Calculated properties

DFT (PBE) run on NaLiMn2S4 in Pm, No. 6, -4.5% equibiaxial strain in (001) finished: density of states within about 0.2 eV of the Fermi level = 0.409 states/eV per atom, spin polarisation near the Fermi level = 99.99 %, largest spin moment on one atom = 3.762 μB, energy relative to the unstrained cell = 14.72 meV/atom, mean in-plane stress, positive in tension = -2.574 GPa
DFT (PBE) run on HfZrNbN3 in P3m1, +1.5% uniaxial strain along [0001] (remark: doubtful) finished: energy relative to the unstrained cell = 2.261 meV/atom
EAM (force field) run on Co3Pt in Pm-3m, at 10 GPa finished: lowest optical phonon at the zone centre (negative if imaginary) = 160.2 cm⁻¹
CHGNet 0.3.0 (machine-learned potential) run on SrInCrO4 in I4mm, No. 107 (remark: not the ground state) finished: volume = 12.9 Å³ per atom
HSE06 hybrid DFT run on MgNiTi2O6 in R3, No. 146, biaxially strained by +2% in the (0001) plane, cell otherwise fixed finished: largest spin moment on one atom = 1.718 μB
RPBE+D3 run on ordered AlTe0.5Se0.5 in R3m, No. 160, at the lattice parameters of Ga2TeSe finished: calculated band gap = 0.95 eV
DFT-LDA run on MoSbF in P-6m2, No. 187, at the lattice parameters of MoAsF finished: magnetic moment = 0.14 μB per atom
PET-OMat-S (machine-learned potential) run on Cd5HgS5Se in P31m finished: formation energy = -0.56 eV per atom
PET-OMat-S (machine-learned potential) run on TiWPtCu in P4mm finished: formation energy = -0.18 eV per atom
SCAN run on TaMo3Te8 in P-6m2, No. 187 (remark: doubtful) finished: density of states within about 0.4 eV of the Fermi level = 0.253 states/eV per atom
DFT (PBE) run on HfSiO4 in P2, -2.25% uniaxial strain along [010] finished: electron effective mass = 0.58 electron masses
DFT (PBEsol) run on ordered SrS0.5Te0.5 in R-3m, No. 166 finished: volume = 31.1 Å³ per atom